DFT results

| Crystal | Space group | Case | Theory | Remark | Result |
|---|---|---|---|---|---|
| Mg₂TiZn₆ | P6/mmm | - | PBEsol | - | N(E) within ~0.2 eV of EF 0.511 states/eV per atom; Hill-averaged shear modulus GH 43.34 GPa; Hill-averaged Young's modulus 110.7 GPa; elastic stiffness c11 163.4 GPa; elastic stiffness c12 57.98 GPa; elastic stiffness c13 44.63 GPa |
| W₂GaC | R3m | biaxially strained by -1.2% in the (0001) plane | r2SCAN | - | N(E) within ~0.2 eV of EF 0.555 states/eV per atom; average Fermi velocity 4.101 10⁵ m/s; E_strained − E_unstrained 0.915 meV/atom; average of the two in-plane principal stresses (tension taken as positive) -0.016 GPa |
| Be₅Hf | P6/mmm | - | MS2 | - | N(E) within ~0.2 eV of EF 0.241 states/eV per atom |
| MnRh₂Ga | Fm3̄m | uniaxial strain ∥ [001]: +1.5%, transverse dimensions constant | r2SCAN | - | N(E) within ~0.2 eV of EF 0.580 states/eV per atom; average Fermi velocity 3.297 10⁵ m/s; spin polarisation of the electronic states near the Fermi level 59.73 %; largest single-site spin moment (m_max) 3.888 Bohr magnetons; E_strained − E_unstrained 2.579 meV/atom; longitudinal stress in uniaxial tension (+) or compression (−) 4.023 GPa |
| Ti₃NiN | Cmcm | - | optPBE-vdW | - | N(E) within ~0.2 eV of EF 0.650 states/eV per atom |
| Ta₂Ru | P4/mmm | - | HSE12 | - | N(E) within ~0.2 eV of EF 0.377 states/eV per atom |
| YLuAl6 | P-6m2 | - | HISS+SOC | doubtful | N(E) within ~0.2 eV of EF 0.255 states/eV per atom |
| SrMn₂P₂ | P3̄m1 | - | r2SCAN | doubtful: it relaxed to a cell whose proportions differ from the given one's by over 8% | N(E) within ~0.2 eV of EF 0.293 states/eV per atom; spin polarisation of the electronic states near the Fermi level -37.34 %; largest single-site spin moment (m_max) 4.380 Bohr magnetons |